Calculated properties

Crystal, Space group, Case, Functional, E_ads of OH (HSE06+D4) [eV]
Li2Te2O5, Pbcn, "(110) surface, slab: large", the study of adsorption in HSE06+D4 (starting from r2SCAN's structures), 1.83
argutite (germanium dioxide), -, "(100)-oriented surface, slab: large", the study of adsorption in HSE06+D4 (starting from r2SCAN's structures), 1.92
Cr2Mo3O12, Pbcn, "(100) surface, slab: large", the study of adsorption in HSE06+D4 (starting from r2SCAN's structures), 1.06
NiTiTeO₆, P312, "(0001)-oriented surface, slab: large", the study of adsorption in HSE06+D4 (starting from r2SCAN's structures), 1.52